SCAN+rVV10 predicts that the (100) face of LaPtAuSi₂ (space group P4/nmm, tetragonal) (10.8 Å slab) (remark: doubtful: it includes the strain energy of another functional's geometry) has a specific surface energy of 1.61 J/m². DFT (LDA) predicts that the (100) face of V₃C (space group Pmmn, orthorhombic) (4.1 Å slab) (remark: doubtful: it includes the strain energy of another functional's geometry) has a specific surface energy of 2.85 J/m².